First-principles data

Crystal & System & Method & Remark & Result \\
\hline
amorphous Ga2O3 & Ga atom (bonded to 4 O; 3.36 Å from the defect) at interstitial H (charge -1; as a hydroxyl; nearest metals Ga at 2.4 Å, Ga at 2.6 Å, Ga at 3.0 Å, Ga at 3.4 Å and Ga at 3.4 Å) & r2SCAN & such values missed their lab check; a learned potential made the glass; metals trap two of the electrons; includes a lasting rearrangement of the glass & quadrupole coupling C_Q of ⁷¹Ga -10.6 MHz; field-gradient asymmetry η 0.09 \\
amorphous Ga-Zn oxide (Ga:Zn = 5:1) & Ga atom (bonded to 4 O at 1.84 to 1.89 Å), defect-free, quenched sample 6 & r2SCAN with semicore states & such values missed their lab check; a learned potential made the glass & quadrupole coupling C_Q of ⁷¹Ga 17.8 MHz \\
amorphous In-Ga oxide (In:Ga = 1:5) & Ga atom (bonded to 5 O; 3.49 Å from the defect) at an O vacancy holding one H (charge +1; as H on metal; the missing O was bonded to 1 In and 2 Ga; nearest metals Ga at 1.9 Å, Ga at 2.1 Å, In at 2.2 Å, Ga at 3.6 Å and Ga at 3.6 Å) & r2SCAN & such values missed their lab check; a learned potential made the glass & quadrupole coupling C_Q of ⁷¹Ga 18.1 MHz; field-gradient asymmetry η 0.39 \\
gallium zinc oxide (amorphous, 2 Ga per 1 Zn) & Ga atom (bonded to 4 O; 3.51 Å from the defect) at an O vacancy with two H 3.4 and 5.8 Å away (charge +2; as one H on metal and a hydroxyl; the missing O was bonded to 2 Ga and 1 Zn; the metals nearest to the vacant site are Ga at 1.7 Å, Ga at 2.0 Å, Zn at 2.2 Å, Ga at 3.3 Å and Zn at 3.4 Å) & r2SCAN & such values missed their lab check; a learned potential made the glass; includes a lasting rearrangement of the glass & quadrupole coupling C_Q of ⁷¹Ga -22.0 MHz; field-gradient asymmetry η 0.72 \\
gallium zinc oxide (amorphous, 1 Ga per 1 Zn) & Ga atom (bonded to 4 O; 3.88 Å from the defect) at an O vacancy (charge 0; the missing O was bonded to 1 Ga and 2 Zn; nearest metals Zn at 1.4 Å, Ga at 1.7 Å, Zn at 1.9 Å, Ga at 3.1 Å and Ga at 3.4 Å) & r2SCAN & such values missed their lab check; a learned potential made the glass & quadrupole coupling C_Q of ⁷¹Ga 14.0 MHz; field-gradient asymmetry η 0.66 \\
indium gallium oxide (amorphous, 1 In per 2 Ga) & Ga atom (bonded to 5 O at 1.86 to 2.06 Å), defect-free, melt-quenched sample 6 & r2SCAN with semicore states & such values missed their lab check; a learned potential made the glass & quadrupole coupling C_Q of ⁷¹Ga -7.7 MHz \\
In-Ga-Zn oxide (amorphous, 1:4:1 metal atomic ratio) & Ga atom (bonded to 4 O; 3.31 Å from the defect) at an O vacancy holding two H (charge +2; as one H on metal and a hydroxyl; the missing O was bonded to 2 Ga and 1 Zn; nearest metals Ga at 1.9 Å, Ga at 2.2 Å, Zn at 2.6 Å, Ga at 3.0 Å and Ga at 3.6 Å) & LAK on r2SCAN geometries & such values missed their lab check; a learned potential made the glass; the sign means little, as η is near 1 & quadrupole coupling C_Q of ⁷¹Ga -18.9 MHz \\